Calculated properties

| crystal | space group | case | theory | remark | result |
|---|---|---|---|---|---|
| Cu2SiSe3 | No. 9 | bands: hse06, direction: fastest, kelvin: 300, field: 20, length: 50, height: 0.75 | ensemble Monte Carlo (on r2SCAN's valleys corrected by HSE06, with an input set by hand) | with an input chosen by hand, with imaginary phonons left out | peak electron drift velocity 1.70 10⁷ cm/s; applied field needed to bring electrons to 90% of their highest drift velocity 9.5 kV/cm; field strength at which the electron drift velocity vd peaks 15 kV/cm; drop in electron drift velocity from its peak to its value at twice the peak field 24 %; electron drift velocity at 20 kV/cm 1.589 10⁷ cm/s; average energy per electron in an electric field of 20 kV/cm 0.289 eV |
| CZSiS | No. 31 | bands: hse06, direction: fastest, kelvin: 300, field: 100, length: 50, height: 0.1 | ensemble Monte Carlo (on r2SCAN's valleys corrected by HSE06, with an input set by hand) | with an input chosen by hand | peak electron drift velocity 1.14 10⁷ cm/s; applied field needed to bring electrons to 90% of their highest drift velocity 60 kV/cm; drop in electron drift velocity from its peak to its value at twice the peak field 9 %; electron drift velocity at 100 kV/cm 1.11 10⁷ cm/s; average energy per electron in an electric field of 100 kV/cm 0.181 eV; mean electron velocity over the first 50 nm of travel (E = 100 kV/cm) 1.30 10⁷ cm/s |
| Mg2CdO3 | No. 164 | - | ensemble Monte Carlo (on r2SCAN's valleys corrected by HSE06) | - | peak electron drift velocity 2.205 10⁷ cm/s; applied field needed to bring electrons to 90% of their highest drift velocity 380 kV/cm; MC-simulated electron mobility μn along the applied field 290 cm²/Vs; average energy per electron in an electric field of 100 kV/cm 0.057 eV; mean electron velocity over the first 50 nm of travel (E = 100 kV/cm) 1.18 10⁷ cm/s; electron drift velocity at 100 kV/cm 1.24 10⁷ cm/s |